DFT results

r2SCAN run on rock-salt SnSb [Fm-3m] finished: lattice parameter along the a axis = 6.134 Å, density ρ = 6.920 g cm⁻³, average distance from each atom to its closest neighbor = 3.067 Å, Sn–neighbour distance averaged over the 6 closest atoms = 3.067 Å [experiment: a = 6.142 Å (cubic B1), density 6.94 g/cm³ (B1)]
vdW-DF-C09 run on Rh2ZnB2 [I4/mmm] finished: electronic density of states near the Fermi level (within about 0.2 eV) = 0.245 states/eV per atom
PBEsol run on ReAlSi [P4/nmm] finished: calculated direct band gap = 1.193 eV
r2SCAN+rVV10 run on Ni2PdGe [P4/mmm] finished: volume = 12.2 Å³ per atom
PBEsol run on In2Al3P3Sb2 [R3m] (remark: without LO-TO splitting) finished: highest Γ-point phonon frequency = 419 cm^-1
r2SCAN run on ZnIn2S2Se2 [P1] (remark: without LO-TO splitting) finished: highest Γ-point phonon frequency = 315 cm^-1
PBEsol run on ordered Sn0.6Si0.3Ge0.1 [R3m], under 3 GPa pressure (remark: without LO-TO splitting) finished: highest Γ-point phonon frequency = 376 cm^-1
r2SCAN run on BeZn2PbTe4 [P-42m] (remark: without LO-TO splitting) finished: highest Γ-point phonon frequency = 358 cm^-1
PBEsol run on ordered TiTa0.5Nb1.5 [Cmmm] finished: frequency of the lowest Γ-point optical mode (negative values denote imaginary frequencies) = 76.71 cm^-1
r2SCAN run on cesium sodium iron chloride double perovskite [Fm-3m], +1.5% shear, axes [001] and [110] finished: frequency of the lowest Γ-point optical mode (negative values denote imaginary frequencies) = 51.60 cm^-1
SCAN+rVV10 run on KNaCdSnS4 [I-4] finished: electron effective mass = 0.30 m_0
SevenNet-l3i5 (machine-learned potential) run on NbMo2 [Cmcm], at 2 GPa finished: frequency of the lowest Γ-point optical mode (negative values denote imaginary frequencies) = 120.1 cm^-1